DFT results

With r²SCAN, we obtain for the (001) surface of CrPd4 (I4/m) (7.7 Å film) (remark: not the ground state) a net magnetization of 0.72 μB per atom.
With HSE, we obtain for the point defect Fe_{Ir} in tetragonal VIr (1 out of 16) (remark: doubtful: the cells may differ in a second way, such as a distortion that only some of them made, so their differences needn't come from the stated change) a substitutional energy of 1.91 eV.
Calculations on the point defect Ge_{Si}⁰ (next to 1 Ge and 3 Sn) in ordered Sn0.5Ge0.25Si0.25 (Pm) (24-site supercell) with r²SCAN yield an average DOS within approximately ±0.4 eV of the Fermi level of 0.064 states/eV per atom.
With r2SCAN+SOC, we obtain for the point defect v_{Se}⁰ (next to 1 Pt and 2 Sn) in a sheet of Sn2PtS4Se2 (27-site supercell) (remark: doubtful) an ionization energy of 5.91 eV.
Calculations on a thin film exposing the (10-10) face of Mg3Y2Au4 (~8 Å thick, indexed on the ordered crystal's axes) with rev-vdW-DF2 yield an average DOS within approximately ±0.2 eV of the Fermi level of 0.522 states/eV per atom.
With r²SCAN, we obtain for the (001) surface of Pt4AuSn (P21/m) (13.8 Å film) a vacuum work function of 5.10 eV.
Calculations on the (010) surface of In2HfSiO7 (Cm) (13.2 Å film) with r²SCAN yield an EA of 3.94 eV.
Calculations on the point defect O_{i}⁰ in Li6PO5Br (F-43m) (relative to the pure elements, supercell of 52 atoms) with SevenNet-l3i5 (machine-learned potential) yield a defect formation enthalpy ΔH_f of 2.97 eV.
With GGA-PBEsol, we obtain for the point defect In_{Pd}⁰ in Ti2Pd2Au2InAl (P-4m2) (32-site supercell) an average DOS within approximately ±0.4 eV of the Fermi level of 0.588 states/eV per atom.
Calculations on Rb2KNb3O9 (P3m1) with r²SCAN yield a polycrystalline shear modulus in the Voigt-Reuss-Hill approximation of 31.52 GPa, a Hill-averaged Young's modulus of 85.96 GPa, an elastic stiffness constant C11 of 213.2 GPa, an elastic stiffness constant C12 of 71.61 GPa, an elastic stiffness constant C13 of 41.51 GPa and an elastic stiffness constant C33 of 212.6 GPa.
With HSEsol+SOC, we obtain for a (11-20) slab of InGa3PAs3 (R3m) (d_slab = 8.1 Å) an EA of 3.80 eV.
Calculations on HfRhCuZn (F-43m) with HSE yield an average DOS within approximately ±0.2 eV of the Fermi level of 0.528 states/eV per atom and an average Fermi velocity of 5.604 10⁵ m/s.